Calculated properties

| Crystal | Case | Functional | Remark | Local s spin magnetization inside the PAW sphere [electrons] | np↑ − np↓ within the atomic PAW sphere [electrons] | d contribution to the atomic spin moment inside the PAW sphere [electrons] |
|---|---|---|---|---|---|---|
| a-InGaZnO4 at a low density of 5.24 g/cm³ | In atom (neighbours O at 2.01, 2.07, 2.10 and 2.11 Å; nearest metal Zn at 3.02 Å; 4.81 Å from the defect) at an O vacancy holding one H (charge 0; as H on metal; the missing O was bonded to 2 In and 2 Zn; nearest metals Zn at 1.8 Å, Zn at 2.0 Å, Ga at 3.3 Å, In at 3.3 Å and In at 3.4 Å) | HSE06 on r2SCAN geometries | a learned potential made the glass; it may ionize in a larger cell; this form is never the stable one in HSE06 | 0.002 | 0.000 | 0.000 |